## TeSe₂ [No. 164]
G0W0@HSE06 with spin-orbit coupling results
inversion energy by G0W0 (negative if inverted): 0.24 eV
margin of the class by G0W0: 0.24 eV

## LiLuPtSn [No. 216]
G0W0@HSE06 with spin-orbit coupling results
inversion energy by G0W0 (negative if inverted): 2.17 eV
margin of the class by G0W0: 2.17 eV

## Li₂NiSn [No. 216]
G0W0@HSE06 with spin-orbit coupling results
inversion energy by G0W0 (negative if inverted): -1.82 eV
margin of the class by G0W0: 0.49 eV
lasting inversion energy by G0W0: -0.49 eV

## TlBiSe₂ [No. 227]
G0W0@HSE06 with spin-orbit coupling results
inversion energy by G0W0 (negative if inverted): -0.28 eV
margin of the class by G0W0: 0.28 eV

## Bi₄As₂Se₃ [No. 164]
G0W0@HSE06 with spin-orbit coupling results
inversion energy by G0W0 (negative if inverted): 0.06 eV
margin of the class by G0W0: 0.06 eV
lasting inversion energy by G0W0: 0.06 eV

## In₂GeTe [No. 122]
G0W0@HSE06 with spin-orbit coupling results
inversion energy by G0W0 (negative if inverted): 0.49 eV
margin of the class by G0W0: 0.49 eV
lasting inversion energy by G0W0: 0.49 eV

## BaAuP [No. 194]
G0W0@HSE06 with spin-orbit coupling results
inversion energy by G0W0 (negative if inverted): -0.18 eV
margin of the class by G0W0: 0.02 eV
lasting inversion energy by G0W0: 0.00 eV

## Ca₉Sn₃O₂ [No. 164]
G0W0@HSE06 with spin-orbit coupling results
inversion energy by G0W0 (negative if inverted): 0.87 eV
margin of the class by G0W0: 0.87 eV